Ca4RuO6 in R-3c by PBEsol → cell volume per atom 12 Å³ per atom
monoclinic In$_2$Nb$_5$ in C2/m by PBEsol → cell volume per atom 18 Å³ per atom
orthorhombic MnCuBaSe$_3$ in Cmcm by PBEsol → cell volume per atom 22 Å³ per atom
tetragonal Co$_2$HfBGe in I4mm by HSE06 → cell volume per atom 12 Å³ per atom